DFT results

With RPBE//rev-vdW-DF2, we obtain for TiF4* + H* → TiF3* + HF* on Al-terminated Al3Ti(110) (remark: this method puts whole depositions too far uphill) a surface reaction energy ΔE, each adsorbate in its own cell of 1.84 eV. Calculations on a C atom (in CH3O3S; bonded to 3 H and S) of the adsorbed product of the step OH* + MeSO3H → O3SMe* + H2O on hydroxylated wurtzite ZnO(0001), with 5.6 bridging OH per nm² (coverage 0.92 per nm²) with r2SCAN ΔSCF on r2SCAN+rVV10 geometries (remark: not checked against measurements; the slab has an unscreened polarization field; the product may have lower forms) yield a ΔEB(C 1s) relative to gas-phase MeSO3H (C bound to 3 H and S) of -2.09 eV, an initial-state part of the C 1s shift (relative to C bonded to 3 H and S in gaseous MeSO3H) of -0.86 eV and a final-state (screening) part of the C 1s shift (relative to C bonded to 3 H and S in gaseous MeSO3H) of -1.23 eV. With optB88-vdW//rev-vdW-DF2, we obtain for bond cleavage in SiCl3OH* yielding SiCl3* and OH* on a hexagonal MoSi2(10-11) surface terminated by Si atoms (remark: the same calculation in rev-vdW-DF2 missed its lab check) an activation energy from the adsorbed reactant of 0.70 eV and a TS energy vs. gas-phase reactant of 0.05 eV. With r2SCAN+rVV10, we obtain for the reaction Si3H8(g) + H* → SiH3* + Si2H6(g) (exchange with a surface group; the molecule's Si atom gives one of its own H atoms to the leaving group, and takes the surface's) at a surface Ge atom next to Ge on hydrogen-covered silicon (001) 2×1 surface (lateral cell area of 2.36 nm²) a difference in zero-point energy between the transition state and the adsorbed state of -0.08 eV, a zero-point energy correction to the transition-state energy relative to the separated reactants of -0.04 eV, a ZPE(adsorbed state before reaction) − ZPE(separated reactants) of 0.03 eV and a ZPE correction to the reaction energy, separated reactants → separated products of 0.00 eV. Calculations on SrTiO3 crystallized in a perovskite lattice ((110) epitaxial film at a biaxial misfit strain of +0.5%, P1 phase, pseudocubic axes chosen so that a ≤ b) with PBEsol on r2SCAN+rVV10 geometries (remark: not checked against measurements; its symmetry isn't settled) yield an a-axis Born effective charge averaged over the Sr atoms of 2.54 e, an average Born effective charge of Sr along the b axis of 2.55 e, a mean Sr Born charge Z* parallel to the c axis of 2.55 e, an a-axis Born effective charge averaged over the Ti atoms of 7.14 e, an average Born effective charge of Ti along the b axis of 7.12 e and a mean Ti Born charge Z* parallel to the c axis of 6.84 e. With CCSD(T)//ωB97X-D3(BJ), we obtain for the gas-phase dissociative electron attachment e⁻ + AlH2(OtBu) → AlH2⁻ + OtBu (remark: not checked against measurements) a 0 K thermochemical threshold energy of 3.99 eV. With r2SCAN, we obtain for an O atom (bonded to 4 Zn; 3.17 Å from the defect) at an O vacancy (charge 0; the missing O was bonded to 2 In, 1 Ga and 1 Zn; nearest metals Ga at 1.7 Å, In at 2.1 Å, In at 2.4 Å, Zn at 2.7 Å and Zn at 2.9 Å) in amorphous InGaZnO_x (In/Ga/Zn molar ratio 2/1/3) (remark: such values missed their lab check; a learned potential made the glass; it may ionize in a larger cell) a ¹⁷O quadrupolar coupling constant C_Q of 1.53 MHz and a quadrupole asymmetry parameter η of 0.64. With DD-r2SCAN, we obtain for a phosphorus atom occupying an oxygen lattice site in sapphire (Al2O3) (N↑ − N↓ equivalent to 1 μB at q = +2 and 0 μB at q = +1, higher-lying local minimum at q = +1) (remark: one charge is never the lowest (negative U); such values missed their lab check) a relaxation energy in charge state +2, from the equilibrium geometry of charge state +1 of 1.50 eV, a Huang–Rhys factor in charge state +2, starting from the geometry of charge state +1 of 28, an effective phonon energy ħΩ in charge state +2, along the +2/+1 configuration coordinate of 44 meV, a relaxation energy in charge state +1, from the equilibrium geometry of charge state +2 of 1.65 eV, a Huang–Rhys factor in charge state +1, starting from the geometry of charge state +2 of 32 and an effective phonon energy ħΩ in charge state +1, along the +2/+1 configuration coordinate of 44 meV. Calculations on gaseous HfCl3(dmp)⁻ (doublet, anion of: trichloro(3-dimethylaminopropyl)hafnium) with ωB97X-D3(BJ) yield a Hirshfeld partial charge on hafnium of 0.37 e, a least positive Hirshfeld charge at a single Cl center of -0.35 e, a most positive Hirshfeld charge on a single Cl atom of -0.34 e, a Hirshfeld charge on the 3-dimethylaminopropyl ligand of -0.33 e, a spin population (Hirshfeld) of the hafnium atom of 0.77 and a lowest spin population on an individual chlorine atom from Hirshfeld analysis of 0.02. Calculations on a Hf atom (bonded to 7 O at 2.02 to 2.54 Å; 3.4 Å into the amorphous HfO2 from the electrode's outer plane) in a stack of TiN(001)–amorphous HfO2–TiN(001) junction with O added at an areal density of 5.2 nm⁻² with PBEsol ΔSCF on r2SCAN geometries (remark: atoms' shifts narrowly missed their lab check; one small model of the interface; the stack has a lower, rebuilt form; the shift's zero is unsure by a few tenths of an eV; the frozen core made Hf's shifts 21% too large in test molecules) yield a Hf 4f binding energy shift relative to the average in amorphous HfO2 at 3 to 5.5 Å from the metal of 0.05 eV, an initial-state Hf 4f binding-energy shift, referenced to the average in the a-HfO2 at 3–5.5 Å from the metal of 0.11 eV and a screening contribution to the Hf 4f binding energy shift relative to the average at 3–5.5 Å from the metal in amorphous HfO2 of -0.06 eV. Calculations on a free-standing (111) film of 5 cation layers cut from monoclinic (P21/c) ZrO2 (in-plane lattice relaxed, with areas as cut, bare) with one-shot HSE06 on r2SCAN+rVV10 orbitals and geometries (remark: not checked against measurements; the k-mesh can miss a band edge) yield a mean ionization potential (IP) of the top and bottom surfaces of 7.92 eV, a χ (mean of both faces) of 2.43 eV and a calculated electronic band gap (counting any surface states) of 5.5 eV. With transition-state theory with Eckart tunneling on CCSD(T)//ωB97X-D3(BJ), we obtain for the gas-phase insertion pathway from SnCl4 + SiCl2 to Sn(SiCl3)Cl3 (remark: the same calculation in ωB97M-V missed its lab check on rates; overstated, as the saddle lies below the reactants; may be far slower at low pressure; its basis overbinds saddles with such heavy atoms, so the barrier is probably too low) a log10 of the high-pressure-limit rate constant (cm³ molecule⁻¹ s⁻¹) at 100 °C of -15.0, a log10 of the high-pressure-limit rate constant (cm³ molecule⁻¹ s⁻¹) at 200 °C of -15.0, a log10 of the high-pressure-limit rate constant (cm³ molecule⁻¹ s⁻¹) at 300 °C of -14.9 and a log10 of the high-pressure-limit rate constant (cm³ molecule⁻¹ s⁻¹) at 400 °C of -14.8. With r2SCAN+rVV10, we obtain for partially F-substituted Si(100)-(2×1):H (one H per dimer atom, 3.4 H nm⁻² exchanged for F) (A = 1.18 nm² per surface cell) a ⟨q_Bader⟩ before modification, surface Si sites taking up 1 added F of 0.68 e, a q_Si from Bader analysis, averaged over surface Si with 1 bonded added F, after modification of 0.83 e, a starting mean length of the surviving Si–Si back bonds at surface Si to which 1 added F will be bonded of 2.373 Å and an average backbond length to Si after the modification for surface Si bound to 1 of the added F (intact backbonds only) of 2.375 Å. Calculations on the gas-phase reaction SiCl(CH3)3 + HOSiH2OSiH2OH → Si(CH3)3(OSiH2OSiH2OH) + HCl (second reactant: a molecular model of a pair of neighbouring silanols; surface modeled: silica) with ωB97M-V//ωB97X-D3(BJ) (remark: not checked against measurements) yield a ΔH_rxn at 298 K of -16.6 kJ/mol, a ΔG_rxn (100 °C, 1 bar) of -3.5 kJ/mol, a ΔG_rxn (200 °C, 1 bar) of 0.7 kJ/mol, a ΔG_rxn (300 °C, 1 bar) of 5.0 kJ/mol and a ΔG_rxn (400 °C, 1 bar) of 9.4 kJ/mol. Calculations on an isolated pair of neutral Ge and As atoms (lowest electronic state found, relative to the separate atoms) with scalar-relativistic Hartree-Fock (remark: not checked against measurements) yield an interaction energy at a separation of 1.2 Å of 45.86 eV, an interaction energy at a separation of 1.3 Å of 29.69 eV, an interaction energy at a separation of 1.4 Å of 18.95 eV, an interaction energy at a separation of 1.5 Å of 11.73 eV, an interaction energy at a separation of 1.6 Å of 6.925 eV and an interaction energy at a separation of 1.8 Å of 1.832 eV. With r2SCAN, we obtain for vacancy-mediated nickel diffusion in Ta [Im-3m, #229] (occupying the Ta lattice site, associated with a missing Ta atom) (remark: not checked against measurements) an Em (3D) of 1.46 eV, a highest transition-state energy among the impurity hops, referenced to the ground-state impurity–vacancy complex of 1.46 eV and an impurity–vacancy binding energy (positive if attractive) of 0.42 eV. Calculations on Hf on Si's site in β-Si3N4 [P63/m] (neutral, averaged over directions) with HSE06 (partly with r2SCAN force constants) + T-matrix and Boltzmann transport (remark: the same calculation in r2SCAN missed its lab check; this method makes the pure crystal's conductivity far too high; a defect's relative effect may be much too large) yield a defect concentration giving ΔκL/κL,0 = −10% at 300 K of 1.4e+18 per cm³ and a defect concentration giving ΔκL/κL,0 = −50% at 300 K of 2.6e+19 per cm³. With rev-vdW-DF2, we obtain for Ti(CH3NCH2) adsorbed on the N/Ti termination of TiN(100) a sum of net atomic Bader charges over the adsorbate of 0.16 e, a work-function difference between the surface with and without the adsorbate, one adsorbate per 1.07 nm² of -0.14 eV and a maximum harmonic vibrational wavenumber of the adsorbate of 3059 cm^-1. Calculations on the aqueous cleavage of the Si-Si bond of SiH(OSiH3)(SiH3)-SiH3 (a cluster model of silicon's native oxide) by F⁻ (3 additional explicit water molecules, 1 M etchant, associative mechanism) with ωB97M-V/C-PCM//B3LYP-D4 (remark: this method missed its lab check) yield a G(reactant complex) − G(separated reactants) at 25 °C of 23.9 kJ/mol, a G_rel of the 1st intermediate (adduct, T = 25 °C, referenced to separated reactants) of 25.7 kJ/mol, a Gibbs free energy of the second intermediate (bond cleaved, new group on the central atom) relative to the separated reactants at 25 °C of 47.0 kJ/mol, a Gibbs free energy change ΔG from the free reactants to the 3rd intermediate (bond broken, central atom bearing a new group) at 25 °C of 54.6 kJ/mol, a fourth transition-state free energy with respect to infinitely separated reactants (hydrogen transfer, 25 °C) of 56.6 kJ/mol and a ΔG of the product complex vs. separated reactants (25 °C) of -77.9 kJ/mol. With r2SCAN+rVV10, we obtain for one lithium atom on free-standing monolayer 1H-MoS2 with a vacancy of one molybdenum and all its six sulfur neighbours (where the atom settles on the sheet) (remark: this method missed its lab check) a d⊥ from the sheet mid-plane of 1.05 Å. Calculations on the gas-phase reaction SnMe4 + H2S → SnMe3(SH) + CH4 with r2SCAN-D4//PBE0-D3(BJ) (remark: not checked against measurements) yield an enthalpy of reaction at 298 K of -95.0 kJ/mol. With HSE06 on r2SCAN geometries, we obtain for an O atom (bonded to 1 Ga and 2 Zn; 3.64 Å from the defect) at an O vacancy holding one H (charge -1; as H on metal; the missing O was bonded to 3 Ga and 1 Zn; nearest metals Ga at 2.0 Å, Ga at 2.2 Å, Ga at 2.4 Å, Zn at 2.4 Å and Ga at 3.0 Å) in amorphous InGaZnO_x (In/Ga/Zn molar ratio 1/3/2) (remark: such values missed their lab check; a learned potential made the glass; it may ionize in a larger cell; metals trap two of the electrons, and in HSE06 such forms are almost never as stable as charge +1; includes a lasting rearrangement of the glass) a ¹⁷O quadrupolar coupling constant C_Q of 5.56 MHz. Calculations on the gas-phase reaction NiF2 + H2 → NiHF + HF with PBE0-D3(BJ) (remark: not checked against measurements; the saddle lies below the separated products; oxidative addition wasn't searched) yield a one-step activation enthalpy at 298 K relative to the separated reactants of 67.0 kJ/mol and a S(TS) − ΣS(separated reactants) at 298 K and 1 bar, one step of -89 J/(mol K). Calculations on Si2 adsorbed on the Mo (110) facet with optB88-vdW//rev-vdW-DF2 (remark: the same calculation in rev-vdW-DF2 missed its lab check) yield a formation energy w.r.t. SiH4(g) + H2(g) of -2.13 eV. With r2SCAN+rVV10, we obtain for wurtzite GaN co-doped with Zn (8.33% of cation sites) and Zr (8.33% of cation sites) (cell and ions relaxed to zero stress, single Ga40Zn4Zr4N48 SQS cell) (remark: this method missed its lab check) an optical dielectric constant normal to the c-axis of 5.75 and an extraordinary component of the high-frequency dielectric tensor, E ∥ c of 5.97. Calculations on the gas-phase dissociative ionization e⁻ + nHexNH2 → CH3CH2CH2CH2CH2CHNH2 + H⁺ + 2 e⁻ (parent molecule: hexylamine) with PBE0-D3(BJ)//ωB97X-D3(BJ) yield a 0 K thermochemical threshold energy of 17.34 eV. Calculations on a Ga atom (neighbours O at 1.83, 1.85, 1.86 and 1.86 Å; nearest metal Zn at 2.77 Å; 2.6 Å from the defect) at interstitial H (charge 0; as H on metal; nearest metals Zn at 1.7 Å, Ga at 2.1 Å, Ga at 2.6 Å, Ga at 2.7 Å and Ga at 3.1 Å) in amorphous InGaZnO_x (In/Ga/Zn molar ratio 1/4/1) with LAK on r2SCAN geometries (remark: a learned potential made the glass; this form is never the stable one in HSE06) yield an integrated s spin density within the atom's PAW sphere of -0.002 electrons, a l = 1 projected spin population in the atom's PAW augmentation sphere of -0.003 electrons and a net spin of d character in the atom's projector augmented-wave sphere of 0.000 electrons. Calculations on substitutional Ga on one Si site 5.1 Å below the Si-terminated PtSi(011) surface (axis convention b < a < c) with RPBE on rescaled rev-vdW-DF2 geometries (remark: the same calculation in rev-vdW-DF2 missed its lab check on pure metals) yield a Ga-on-Si defect formation energy E_f (chemical potentials: gas-phase GaH3 − 3/2 H2 for Ga, elemental solid for Si) of -1.35 eV. Calculations on a Ru atom (bonded to 10 C) of intact adsorbed RuCp2 on hydroxylated monoclinic HfO2(-111) surface (2.3 terminal OH/nm², 2.3 bridging OH/nm²) (adsorption density 0.76 nm⁻²) with r2SCAN on r2SCAN+rVV10 geometries yield a Bader effective charge of ruthenium in the ground state of 0.61 e, a Bader atomic charge q(Ru) in the core-hole final state, hole charge counted of 0.38 e and an adsorbate Bader electron gain in the core-hole state (overstates charge transfer) of 0.09. With rev-vdW-DF2, we obtain for the reaction Ru(PhEt)(chd)* → Ru(chd)* + PhEt* on Ru(0001) precovered with 1.3 PhEt per nm² (1.59 nm² cell, PhEt: ethylbenzene, chd: 1,3-cyclohexadiene) (remark: this method missed its lab check on clean surfaces' barriers; the clean surface's value is doubtful; the saddle is mainly another motion than the bond's breaking) a ΔEa,app (covered − clean), with gas-phase reference states of 0.31 eV. Calculations on CH3OH(ads) on CH2CHCH2-precovered Rh(111) with a CH2CHCH2 areal density of 3.0 × 10^14 cm⁻² (lateral cell area: 1.01 nm²) with rev-vdW-DF2 yield a d_max(C-H) within the adsorbate of 1.11 Å, a C-O bond length of the adsorbed species of 1.43 Å and an O-H bond length of the adsorbed species of 0.99 Å. Calculations on the gas-phase dissociation YF⁺ → Y + F⁺ with ωB97M-V//ωB97X-D3(BJ) (remark: not checked against measurements; an atom's spin-orbit lowering may be too small) yield a dissociation energy (T = 0 K) of 17.63 eV.